With HSE06, we obtain for CaHfTiPt2 (I-4m2) a minimum optical phonon frequency ω<sub>min</sub> at the Γ point (imaginary modes negative) of 100.2 cm⁻¹.
With PBEsol, we obtain for PdIn (Pnma, no. 62) a minimum optical phonon frequency ω<sub>min</sub> at the Γ point (imaginary modes negative) of 63.55 cm⁻¹.
Calculations on ZnHg<sub>3</sub>Se<sub>4</sub> (R3m, no. 160) with MACE-MPA-0 (machine-learned potential) yield a minimum optical phonon frequency ω<sub>min</sub> at the Γ point (imaginary modes negative) of 18.77 cm⁻¹.
Calculations on Ca<sub>4</sub>Sc<sub>6</sub>O<sub>13</sub> (I-43m, no. 217) with HSE06 yield a minimum optical phonon frequency ω<sub>min</sub> at the Γ point (imaginary modes negative) of 59.49 cm⁻¹.